Ag3PS4 (space group Pmn21), +6.75% shear strain between [001] and [010] | PET-OMAD-S (machine-learned potential) | strain energy: 3.548 meV per atom | shearing stress: 0.808 GPa
Co6 Pd1 Pt1 (space group P4/mmm), +1.2% [110] uniaxial strain | MACE-MPA-0 (machine-learned potential) | uniaxial stress σ (positive in tension): 3.274 GPa
hexagonal Sb2Te (space group P-3m1), +3% uniaxial strain along [11-20] | rVV10 | volume per atom: 34.2 Å3/atom
C4H6N6O3 (space group C2/c), (001) biaxial strain, ε = -2.4% | HSE06+D3 | calculated band-gap energy: 3.22 eV
Mn2 Nb1 Te6 (space group C2/m), (010) biaxial strain, ε = -0.8% | HSE06 | magnetic moment per atom: 0.67 μ_B/atom
InGa2AlAs4 (space group I-4) | HSE06 | incompressibility: 75 GPa
Mg2 Pb1 Se1 Te2 (space group P3m1) | SevenNet-0 (machine-learned potential) | E_f: -0.78 eV atom⁻¹
B3 Cr1 (space group R-3m) | LDA (remark: doubtful: it includes the strain energy of another functional's geometry) | E_f: -0.35 eV atom⁻¹
Fe7 Pd1 (space group I4/mmm), same cell size and shape as Fe7Ni | HSE06 | DOS near EF (about ±0.2 eV): 0.272 states/eV per atom | spin polarization around the Fermi energy: -23.57 % | maximum spin magnetic moment on a single atom: 3.074 μB
CoCrS2Br2, sheet, -2% uniaxial strain along a shortest lattice vector | MACE-MPA-0 (machine-learned potential) | strain energy: 2.814 meV per atom | in-plane uniaxial stress (+ tensile, − compressive): -1.731 N/m
N6 Zn1 (space group C2) | HSE06 | unit cell dimension a: 11.17 Å | lattice parameter b: 5.748 Å | c: 7.231 Å | ρ_calc: 2.379 g cm⁻³ | avg. NN distance rNN: 1.281 Å | ∠(a, c) of the conventional cell: 116.0 degrees
As4 Mg2 Sr3 (space group C2/m) | r2SCAN | E_f: -1.18 eV atom⁻¹
O8 U3 (space group Cmmm), initialized in the C222 phase | PBEsol | magnetic moment per atom: 0.18 μ_B/atom
Ge5 S4 Se6 (space group P3m1) | HSE06+D3(BJ) | calculated Eg^dir: 0.853 eV
H4 I4 Se1 Te3 Zr4 (space group R3m) | optB88-vdW | calculated band-gap energy: 1.28 eV
CuC4N6 (space group P42/mnm) | r2SCAN | magnetic moment per atom: 0.09 μ_B/atom